First-principles data

bare W(110), reaction Ta(NMe2)5 → Ta(NMe2)4* + NMe2* (Ta(NMe2)5 = pentakis(dimethylamido)tantalum) at a full inhibitor layer of (dimethylamino)trimethylsilane (bound by SiMe3(NMe2) → SiC5H14N* + ½ H2; 2.0 per nm²), 1.48 nm² cell | rev-vdW-DF2//r2SCAN+rVV10 (remark: not checked against measurements; the inhibitors move aside, over an unknown barrier) | transition-state energy (relative to the separated reactants): 2.40 eV | activation barrier (from the adsorbed state): 2.94 eV | shift of the transition-state energy by the inhibitor (inhibited less uninhibited surface, each at its best site): 4.44 eV
non-crystalline SiO₂ with 4.1 surface OH groups per square nanometer, reaction O-H* + Ta(NMe2)5 → O-Ta(NMe2)4* + HNMe2 (Ta(NMe2)5 = pentakis(dimethylamido)tantalum) at a full inhibitor layer of (dimethylamino)trimethylsilane (bound by SiMe3(NMe2) + H* → SiC3H9* + C2H7N; 2.8 per nm²), less one molecule per cell,, 1.45 nm² cell | ωB97M-V//r2SCAN+rVV10 (remark: not checked against measurements; one patch of a glass that a learned potential made; the slab has a lower form) | transition-state energy (relative to the separated reactants): -0.27 eV | activation barrier (from the adsorbed state): 0.55 eV | shift of the transition-state energy by the inhibitor (inhibited less uninhibited surface, each at its best site): 0.88 eV | reaction energy (from the separated reactants to the adsorbed products): -1.16 eV | reaction energy (from the separated reactants to the separated products): -0.66 eV